- Na2PtSe2 (space group Cmc21), -1.2% uniaxial strain parallel to [010]: HSE06 maximum first-shell bond length around platinum 2.474 Å, mean ε_trans 0.382 %
- BaMgAg2 (space group R-3m): HSE06 E_form -0.2 eV per atom
- SrAu2In5 (space group C2/m): PBEsol lowest Γ-point phonon frequency excluding acoustic modes (imaginary reported as negative) 31.56 1/cm
- Sn4Pb2SeTe5 (space group P3m1): PBEsol theoretical density 7.172 g/cm3, mean distance to the closest neighbouring atom 3.115 Å, unit-cell parameter a 4.441 Å, c-axis lattice parameter 21.77 Å, Pb-site bond length averaged over the 6 nearest neighbours 3.177 Å
- SbTe5 (space group P2/m): PBEsol (remark: without LO-TO splitting) highest Γ-point phonon frequency 143 1/cm
- Zn3Pb3Se5Te (space group P3m1), keeping the Zn3Hg3Se5Te lattice: r²SCAN mean distance to the closest neighbouring atom 2.552 Å, Pb-site bond length averaged over the 4 nearest neighbours 2.838 Å
- FeNi2S4 (space group C2/m): r²SCAN (remark: doubtful) E_form -0.5 eV per atom
- CaCoSn (space group P4/nmm): HSE06 mean density of states in a window of roughly ±0.2 eV centred on EF 0.366 states/eV per atom, electron spin polarization in an energy window around EF 5.84 %, Voigt–Reuss–Hill shear modulus 29.89 GPa, E_VRH 74.95 GPa, elastic stiffness constant C11 120.0 GPa, elastic stiffness constant C12 11.70 GPa
- Nb5Fe (space group P4/mmm), +1.6% (001) biaxial strain: HISS mean density of states in a window of roughly ±0.2 eV centred on EF 0.758 states/eV per atom, electron spin polarization in an energy window around EF 9.02 %, maximum atom-resolved spin moment 2.945 μ_B, strain energy Es 5.738 meV per atom, ⟨σ∥⟩ (tension positive) 3.103 GPa
- TaSe2F (space group Imma): PBEsol (remark: without LO-TO splitting) highest Γ-point phonon frequency 390 1/cm
- In4Ga2P3Bi3 (space group Pmm2): MGGAC mean density of states in a window of roughly ±0.4 eV centred on EF 0.055 states/eV per atom
- chalcopyrite CdSnAs2 (space group I-42d): BEEF-vdW V/N 30 Å3/atom
- Ra2LaBiO6 (space group R-3): SOGGA static relative permittivity 28
- Ru3Cu2Al5 (space group P4/mmm): HSE06 V/N 13 Å3/atom
- Au4Ag2ZnCd (space group I4/mmm), +1% uniaxial strain along [110]: r²SCAN V/N 17 Å3/atom
- RhPt3 (space group Pmmm): PET-OMAD-S (machine-learned potential) V/N 15 Å3/atom
- ZrAl2Si (space group I4/mmm): HSE06 θD from elastic constants 568.6 K
- Ti3TaGa2N2 (space group P3m1): HSE06 (remark: without LO-TO splitting) highest Γ-point phonon frequency 607 1/cm
- Au4Mg3In5 (space group P-43m): PET-OMat-S (machine-learned potential) bulk modulus K 62 GPa
- LaY2NC2 (space group P-3m1), -1% (0001) biaxial strain: r2SCAN-L mean density of states in a window of roughly ±0.2 eV centred on EF 1.073 states/eV per atom, strain energy Es 3.029 meV per atom, ⟨σ∥⟩ (tension positive) -2.476 GPa
- NiCuTe (space group F-43m): PBEsol lowest Γ-point phonon frequency excluding acoustic modes (imaginary reported as negative) 127.9 1/cm, electron-phonon coupling constant λ 0.453, mean free path of electrons at 300 K 6.241 nm
- Ti2VSi2 (space group P4/mbm): HSE06 mean density of states in a window of roughly ±0.4 eV centred on EF 0.393 states/eV per atom, maximum zone-centre phonon frequency ω_max of the modelled cell 504.6 1/cm
- Y2ScAg (space group P4mm), keeping the Y2ScZn lattice: r²SCAN mean distance to the closest neighbouring atom 3.098 Å, Ag-site bond length averaged over the 12 nearest neighbours 3.176 Å
- Mg2ZnCdTe4 (space group Pm), +1.2% biaxial strain in the (001) plane: B1WC calculated lowest direct band-gap energy E_dir 2.252 eV